First-principles data

Task: estimate the AM05 result for Zr₃SiC [No. 221].
Answer: formation energy -0.5 eV/atom

Task: estimate the r2SCAN+D3(BJ) result for Mg₅InGa [No. 123].
Answer: formation energy -0.1 eV/atom

Q: What does BEEF-vdW give for Rh3CuAl4 [P4/mmm]?
A: The formation energy is -0.9 eV/atom.

Q: What does PBEsol+SOC give for Ti₂RuAgAl₂ [No. 187] (remark: doubtful: it includes the strain energy of another functional's geometry)?
A: The formation energy is -0.4 eV/atom.

Task: estimate the DFT (PBEsol) result for WNb₂C₂Si [No. 194].
Answer: formation energy -0.4 eV/atom

Q: What does optB88-vdW give for Y₂AlSi₃ [No. 44]?
A: The formation energy is -0.6 eV/atom.

Task: estimate the TM result for MgLaPdAg [R3m] (remark: doubtful: it includes the strain energy of another functional's geometry).
Answer: formation energy -0.4 eV/atom

Q: What does SCAN give for Lu₂AgSn [No. 225] (remark: doubtful: it includes the strain energy of another functional's geometry)?
A: The formation energy is -0.5 eV/atom.

Q: What does HSE06 hybrid DFT give for SrCuSi3 [I4mm]?
A: The formation energy is -0.2 eV/atom.

Q: What does SCAN+rVV10 give for MnGe₂I₆ [No. 12]?
A: The formation energy is -0.7 eV/atom.

Q: What does PET-OMAD-S (machine-learned potential) give for Al3PAs2 [P3m1]?
A: The formation energy is -0.5 eV/atom.

Q: What does DFT (PBEsol) give for SrRhFeB2 [I-4m2]?
A: The formation energy is -0.3 eV/atom.

Task: estimate the r2SCAN meta-GGA result for VTiSiC₃ [No. 156].
Answer: formation energy -0.2 eV/atom

Q: What does HSE06 hybrid DFT give for Pd3Al2 [I4/mmm] (remark: doubtful: it includes the strain energy of another functional's geometry)?
A: The formation energy is -1.0 eV/atom.

Q: What does DFT (PBEsol) give for ZrVBi [No. 139]?
A: The formation energy is -0.1 eV/atom.

Q: What does PET-OMat-S (machine-learned potential) give for Nb₄CN₃ [No. 35]?
A: The formation energy is -1.0 eV/atom.

Q: What does PET-OMAD-S (machine-learned potential) give for Ag₂HgGeTe₄ [No. 121]?
A: The formation energy is 0.0 eV/atom.

Task: estimate the PET-OMAD-S (machine-learned potential) result for Ba₂ZrSnN₄ [No. 82].
Answer: formation energy -0.8 eV/atom

Q: What does r2SCAN+SOC give for HfPd₆Zn [No. 123]?
A: The formation energy is -0.6 eV/atom.

Q: What does SevenNet-0 (machine-learned potential) give for Cd₆HfO₈ [No. 225]?
A: The formation energy is -1.5 eV/atom.

Task: estimate the DFT (PBEsol) result for ScGaN₂ [No. 38].
Answer: formation energy -1.1 eV/atom

Q: What does HSE06 hybrid DFT give for WCo2B4 [Immm]?
A: The formation energy is -0.2 eV/atom.

Task: estimate the rev-vdW-DF2 result for BaCaNi₂Si₂ [No. 99].
Answer: formation energy -0.5 eV/atom

Task: estimate the r2SCAN meta-GGA result for Hg₃Mn₃Se₄Te₂ [No. 156] (remark: not the ground state).
Answer: formation energy -0.5 eV/atom